Simulation summary

We ran DFT (PBEsol) on monoclinic In$_5$NP$_3$Sb (Cm) and found that its a-axis length is 7.110 Å, its lattice constant b is 4.091 Å, its unit-cell parameter c is 17.28 Å, its density ρ is 5.356 g/cm^3, its mean NN distance is 2.453 Å and its mean P–neighbor distance (4 nearest neighbors) is 2.531 Å. We ran DFT (PBEsol) on a (001) surface slab of ZrGe$_3$ (roughly 10 angstroms thick) and found that its a-axis length is 3.844 Å, its lattice constant b is 19.49 Å, its mean NN distance is 2.572 Å and its vertical height h between the lowest and highest atoms is 7.811 Å. We ran r2SCAN meta-GGA on Sb$_\text{As}$ in trigonal InB$_2$P$_2$As (P3m1) (on 1 of 4 sublattice sites) and found that its a-axis length is 3.585 Å, its unit-cell parameter c is 9.144 Å, its mean dopant–neighbour distance over the 4 closest atoms is 2.263 Å and its volumetric strain based on volume per atom is 2.580 %. When Al$_\text{Ga}$ in tetragonal Ti$_5$Ru$_4$Ga (P4/mmm) (on 1 of 4 sublattice sites) is calculated with r2SCAN meta-GGA, the a-axis length is 3.084 Å, the unit-cell parameter c is 15.38 Å, the mean dopant–neighbour distance over the 14 closest atoms is 2.891 Å and the volumetric strain based on volume per atom is 0.145 %. When Sb$_\text{Sn}$ (site 1 of 3) in monoclinic ordered Sn$_{0.3}$Ge$_{0.6}$Si$_{0.1}$ (Cm) (on 1 of 9 sublattice sites) is calculated with r2SCAN meta-GGA, the a-axis length is 13.88 Å, the lattice constant b is 4.211 Å, the unit-cell parameter c is 10.29 Å, the mean dopant–neighbour distance over the 4 closest atoms is 2.659 Å and the volumetric strain based on volume per atom is 0.923 %. We ran r2SCAN meta-GGA on orthorhombic Cd$_6$SSe$_2$Te$_3$ (C222) and found that its a-axis length is 6.317 Å, its lattice constant b is 18.93 Å and its unit-cell parameter c is 6.281 Å. We ran r2SCAN meta-GGA on In$_\text{Al}$ (site 2 of 4) in orthorhombic Al$_4$NP$_2$As (Pmm2) (on 1 of 16 sublattice sites) and found that its a-axis length is 3.745 Å, its lattice constant b is 3.746 Å, its unit-cell parameter c is 10.32 Å, its mean dopant–neighbour distance over the 4 closest atoms is 2.513 Å and its volumetric strain based on volume per atom is 1.386 %. We ran r2SCAN meta-GGA on Cu$_\text{Co}$ in cubic CoPt$_7$ (Fm-3m) (on 1 of 4 sublattice sites) and found that its a-axis length is 7.816 Å, its mean dopant–neighbour distance over the 12 closest atoms is 2.770 Å and its volumetric strain based on volume per atom is -0.163 %. When tetragonal Y$_5$AgCu$_2$ (I4/mcm) is calculated with r2SCAN meta-GGA, the a-axis length is 7.836 Å and the unit-cell parameter c is 12.97 Å. We ran r2SCAN meta-GGA on Cr$_\text{Sn}$ in gray tin (Sn) (on 1 of 32 sublattice sites) and found that its a-axis length is 6.549 Å, its mean dopant–neighbour distance over the 4 closest atoms is 2.718 Å and its volumetric strain based on volume per atom is -0.845 %. When Rh$_\text{Cd}$ in stannite Cu$_2$CdGeSe$_4$ (I-42m) (on 1 of 5 sublattice sites) is calculated with r2SCAN meta-GGA, the a-axis length is 5.767 Å, the unit-cell parameter c is 10.95 Å, the mean dopant–neighbour distance over the 4 closest atoms is 2.425 Å and the volumetric strain based on volume per atom is -1.446 %. We ran r2SCAN meta-GGA on Fe$_\text{Mn}$ in L21 MnCo$_2$Ge (on 1 of 8 sublattice sites) and found that its a-axis length is 5.686 Å, its mean dopant–neighbour distance over the 8 closest atoms is 2.435 Å and its volumetric strain based on volume per atom is 0.055 %.